DFT results

According to DFT-HSE06, MoO8Sb2 [P21, #4] has a theoretical lowest direct bandgap of 2.77 eV.